## Ta3Hf2CrSb2 (Pm)
SevenNet-0 (machine-learned potential) results
lowest optical phonon frequency at Γ (imaginary shown as negative): 79.62 cm^-1

## CoCu<sub>2</sub>Al<sub>2</sub> (R3m)
SevenNet-l3i5 (machine-learned potential) results
lowest optical phonon frequency at Γ (imaginary shown as negative): 78.15 cm^-1

## L10 TiGa
PBEsol results
lowest optical phonon frequency at Γ (imaginary shown as negative): 199.7 cm^-1

## InGaAlAs<sub>3</sub> (P3m1)
GFN1-xTB (tight binding) results
lowest optical phonon frequency at Γ (imaginary shown as negative): 13.90 cm^-1